First-principles data

At the r²SCAN molecular dynamics level, one impact of a neutral 8 eV He atom on bare W(100) surface (incident along the normal, on a line that passes 1.46 Å from W at the top and 1.59 Å from W at the top, slab at 0 K, depths below the host's highest atom, negative above it) (remark: one trajectory, not a mean) shows an E$_{kin}$ of the slab at 95.2 fs of 0.25 eV.